Calculated properties

We ran DFT-PBEsol on CaLiGa$_3$ (I$\bar{4}$m2, No. 119) (ε_[100] = -1.5%, uniaxial) and found that its average DOS within approximately ±0.2 eV of the Fermi level is 0.364 states/eV per atom, its strain energy E$_s$ is 1.033 meV per atom and its uniaxial tensile stress (negative in compression) is -1.117 GPa.
When Cu$_5$HF$_4$ (R$\bar{3}$m, No. 166) is calculated with DFT-r2SCAN, the average DOS within approximately ±0.2 eV of the Fermi level is 0.294 states/eV per atom.
We ran DFT (LDA) on Mo$_4$CoPt$_2$Ni (Amm2, No. 38) and found that its average DOS within approximately ±0.2 eV of the Fermi level is 1.037 states/eV per atom.
We ran rSCAN on V7Ru (I4/mmm) and found that its average DOS within approximately ±0.2 eV of the Fermi level is 1.090 states/eV per atom.
When RhCo$_3$Ag$_3$Au (P$\bar{4}$m2, No. 115) (lattice parameters set to RhCo$_3$Ag$_3$Cu values) is calculated with DFT-PBEsol, the average DOS within approximately ±0.2 eV of the Fermi level is 1.117 states/eV per atom, the spin polarisation near the Fermi level is -70.68 % and the maximum local spin moment is 1.786 Bohr magnetons.
When ordered TiP$_{0.5}$Sb$_{0.5}$ (P6$_3$/mmc, No. 194) (ε_[11$\bar{2}$0] = +1%, uniaxial) is calculated with DFT-r2SCAN, the average DOS within approximately ±0.2 eV of the Fermi level is 0.364 states/eV per atom, the strain energy E$_s$ is 0.777 meV per atom and the uniaxial tensile stress (negative in compression) is 1.499 GPa.
We ran mBEEF on MgAuB$_4$ (P6/mmm, No. 191) and found that its average DOS within approximately ±0.2 eV of the Fermi level is 0.268 states/eV per atom.
We ran BEEF-vdW on MnCu$_4$S$_5$ (I$\bar{4}$, No. 82) ((001) biaxial strain, ε$_∥$ = +2%, ε$_⊥$ = 0) and found that its average DOS within approximately ±0.2 eV of the Fermi level is 0.544 states/eV per atom, its spin polarisation near the Fermi level is 28.64 % and its maximum local spin moment is 2.020 Bohr magnetons.
When FeB (P-6m2) is calculated with DFT-PBEsol, the average DOS within approximately ±0.2 eV of the Fermi level is 0.433 states/eV per atom and the mean magnitude of the group velocity on the Fermi surface is 3.684 10⁵ m/s.
When Sc$_3$Co$_2$Al$_4$ (P$\bar{6}$, No. 174) (spin-restricted) is calculated with r²SCAN-L, the average DOS within approximately ±0.2 eV of the Fermi level is 0.736 states/eV per atom.
We ran HISS on UPt$_5$Al$_2$ (I4/mmm, No. 139) and found that its average DOS within approximately ±0.2 eV of the Fermi level is 0.169 states/eV per atom, its spin polarisation near the Fermi level is -0.97 % and its maximum local spin moment is 1.863 Bohr magnetons.
When Pb$_3$Zn$_2$Te$_5$ (R$\bar{3}$m, No. 166) (lattice parameters set to Pb$_3$Cd$_2$Te$_5$ values) is calculated with DFT (LDA), the average DOS within approximately ±0.2 eV of the Fermi level is 0.064 states/eV per atom.
We ran rSCAN on Ti$_3$Co$_3$Si$_2$Ge (P$\bar{6}$, No. 174) and found that its average DOS within approximately ±0.2 eV of the Fermi level is 0.692 states/eV per atom.
We ran DFT-PBEsol on ScTiNi$_2$ (P4/mmm, No. 123) and found that its average DOS within approximately ±0.2 eV of the Fermi level is 1.024 states/eV per atom and its mean magnitude of the group velocity on the Fermi surface is 3.212 10⁵ m/s.
We ran DFT-r2SCAN on Hf$_4$Pd (Fmmm, No. 69) (lattice parameters set to Ta$_4$Pd values) and found that its average DOS within approximately ±0.2 eV of the Fermi level is 1.132 states/eV per atom.
When Ti$_3$NiS$_6$ (R$\bar{3}$, No. 148) (+1.6% equibiaxial strain in (0001)) is calculated with AM05, the average DOS within approximately ±0.2 eV of the Fermi level is 0.359 states/eV per atom, the strain energy E$_s$ is 4.703 meV per atom and the direction-averaged in-plane stress σ$_{ip}$ (positive for tension) is 2.697 GPa.
When CuAg5Sn2 (Pm) (-0.5% uniaxial strain along [001]) is calculated with DFT-PBEsol, the average DOS within approximately ±0.2 eV of the Fermi level is 0.263 states/eV per atom.
When Fe3Al2 (Fdd2) (-1.6% biaxial strain in the (010) plane) is calculated with DFT-PBEsol, the average DOS within approximately ±0.2 eV of the Fermi level is 0.788 states/eV per atom, the spin polarisation near the Fermi level is -31.61 %, the maximum local spin moment is 1.996 Bohr magnetons and the direction-averaged in-plane stress σ$_{ip}$ (positive for tension) is -5.005 GPa.
We ran BLYP on Zr$_3$W$_2$ (I4/mmm, No. 139) (uniaxial [001] strain of +1.6%, laterally clamped) and found that its average DOS within approximately ±0.2 eV of the Fermi level is 1.471 states/eV per atom.
When Rh$_4$NiCu$_5$ (P3m1, No. 156) (lattice parameters set to Co$_4$NiCu$_5$ values) is calculated with HISS, the average DOS within approximately ±0.2 eV of the Fermi level is 0.309 states/eV per atom, the spin polarisation near the Fermi level is -9.14 % and the maximum local spin moment is 1.110 Bohr magnetons.
When Ca$_8$Ir (Fm$\bar{3}$m, No. 225) is calculated with DFT (LDA) (remark: doubtful), the average DOS within approximately ±0.2 eV of the Fermi level is 0.716 states/eV per atom.
We ran r²SCAN+rVV10 on TiMo$_5$ (Cmmm, No. 65) and found that its average DOS within approximately ±0.2 eV of the Fermi level is 0.443 states/eV per atom.
When Fe$_2$Ni$_7$ (P$\bar{6}$2m, No. 189) (+2.4% equibiaxial strain in (10$\bar{1}$0)) is calculated with r²SCAN-L, the average DOS within approximately ±0.2 eV of the Fermi level is 0.903 states/eV per atom, the spin polarisation near the Fermi level is -66.25 % and the maximum local spin moment is 2.817 Bohr magnetons.
When Nb$_7$Mo (P4/mmm, No. 123) is calculated with AM05, the average DOS within approximately ±0.2 eV of the Fermi level is 1.238 states/eV per atom.
We ran DFT-r2SCAN on HfRu$_6$Sn (P4/mmm, No. 123) and found that its average DOS within approximately ±0.2 eV of the Fermi level is 1.293 states/eV per atom.
When Ba$_2$CuO$_3$ (Immm, No. 71) (-0.8% equibiaxial strain in (001)) is calculated with DFT (LDA), the average DOS within approximately ±0.2 eV of the Fermi level is 0.119 states/eV per atom.
When LaPdZn$_2$Si (Imm2, No. 44) is calculated with DFT-PBEsol, the average DOS within approximately ±0.2 eV of the Fermi level is 0.519 states/eV per atom.
When Mg$_3$GaSn$_4$ (Pmmm, No. 47) (-0.5% equibiaxial strain in (001)) is calculated with DFT-PBEsol, the average DOS within approximately ±0.2 eV of the Fermi level is 0.435 states/eV per atom, the strain energy E$_s$ is 0.442 meV per atom and the direction-averaged in-plane stress σ$_{ip}$ (positive for tension) is -0.417 GPa.
We ran DFT-PBEsol on W$_2$B$_3$ (Cmcm, No. 63) and found that its average DOS within approximately ±0.2 eV of the Fermi level is 0.385 states/eV per atom, its shear modulus (VRH average) is 163.3 GPa, its Young's modulus (Voigt–Reuss–Hill average) is 423.6 GPa, its Poisson's ratio (Voigt–Reuss–Hill average) is 0.297, its aggregate compressional wave velocity V$_P$ is 6.293 km/s and its polycrystalline shear wave velocity is 3.383 km/s.
We ran DFT (LDA) on Nb$_5$Ta$_4$Co (P4/mmm, No. 123) and found that its average DOS within approximately ±0.2 eV of the Fermi level is 1.235 states/eV per atom.
We ran r²SCAN+rVV10 on TiMoReTe$_6$ (Cm, No. 8) and found that its average DOS within approximately ±0.2 eV of the Fermi level is 0.268 states/eV per atom.
We ran r²SCAN+rVV10 on MnN$_2$Se$_2$ (P$\bar{3}$m1, No. 164) and found that its average DOS within approximately ±0.2 eV of the Fermi level is 0.136 states/eV per atom, its spin polarisation near the Fermi level is 94.37 % and its maximum local spin moment is 3.335 Bohr magnetons.